At the HISS level, vacant O site near the junction of SiO$_{2}$ with the (111) surface of Si (z = 0.6 Å into a-SiO$_{2}$ (z = 0 at interface 1), bonding neighbors: 2 Si) (remark: one site in one model; shallow levels aren't counted) shows an equilibrium charge state for any Fermi level position in the Si gap of 0.00 e.